Computed values

reaction Ru(acac)2(CO)2* → Ru(acac)(CO)2* + acac* on Ru(0001) precovered with 5.7 NH per nm², 1.59 nm² cell, acac: acetylacetonate; harmonic transition-state theory on RPBE//rev-vdW-DF2 (remark: DFT didn't follow the whole path; may be too fast, as any rise to the separated fragments isn't counted; the reactant is unbound in this method, so this means little); log10 k_fwd (s⁻¹) at 200 °C: 8.1; log10 k_fwd (s⁻¹) at 300 °C: 9.2; log10 k_fwd (s⁻¹) at 400 °C: 9.9
tungsten (W) in Im-3m, randomly located oxygen interstitial defects (O_i), concentration of 12.0 per 100 host sites; LDA on PBEsol geometries (remark: not fully relaxed); N(E_F): 0.50 states/(eV atom)
the reaction Ti(C2H5)F3* + H* → TiF3* + C2H6* on Al-terminated Al3Ti(110); harmonic transition-state theory on optB88-vdW//rev-vdW-DF2 (remark: the same calculation in rev-vdW-DF2 missed its lab check on barriers); common logarithm of the rate constant of the forward reaction in s⁻¹ per site, at 200 °C and unit coverages: 5.5; common logarithm of the rate constant of the forward reaction in s⁻¹ per site, at 300 °C and unit coverages: 6.9; common logarithm of the rate constant of the forward reaction in s⁻¹ per site, at 400 °C and unit coverages: 7.9; log10 of the reverse rate constant in s⁻¹ at 300 °C, per site at unit coverages: 5.6
gas-phase ligand exchange RhCp(CO)2 + Al(CH3)3 → Rh(CH3)(CO)2 + Al(CH3)2Cp; transition-state theory with Eckart tunneling on ωB97M-V//ωB97X-D3(BJ) (remark: not checked against measurements; in ωB97M-V at 300 °C it's limited by the products' separation, so only an upper bound; part of the path wasn't followed, so the barrier may be higher); log10 of the high-pressure-limit rate constant (cm³ molecule⁻¹ s⁻¹) at 100 °C: -29.4; log10 of the high-pressure-limit rate constant (cm³ molecule⁻¹ s⁻¹) at 200 °C: -24.9; log10 of the high-pressure-limit rate constant (cm³ molecule⁻¹ s⁻¹) at 300 °C: -22.1; log10 of the high-pressure-limit rate constant (cm³ molecule⁻¹ s⁻¹) at 400 °C: -20.6